pristine platinum (111) substrate, surface Pt atom (bonded to H and 9 Pt; level with the adsorbate-free surface's top heavy atom; one of 3 alike) beside the adsorbed product of the step SiH4 → SiH3* + H*, coverage 0.94 per nm² by r²SCAN ΔSCF on r²SCAN+rVV10 geometries (remark: its lab check passed, but had no case like this; the program warned about the relaxation's electronic state; the product may have lower forms) -> Pt 4f7/2 BE (vs. EF, one-point calibration to experiment) 70.85 eV, ΔBE(Pt 4f7/2) vs. the substrate peak -0.21 eV, initial-state component of the Pt 4f7/2 binding energy shift with respect to the substrate line -0.41 eV, final-state contribution to the Pt 4f7/2 core-level shift relative to the substrate peak 0.20 eV